First-principles data

Formula	Space group	Case	Functional	Result
ordered In0.5Al0.5N	P3m1	+3% uniaxial strain along [0001], other dimensions held	GGA-PBE	minimum optical phonon frequency ω_min at the Γ point (imaginary modes negative) 143.9 cm^-1
Bi2Rh2O7	Fd-3m	-	DFT-LDA	volume per atom 12 Å³/atom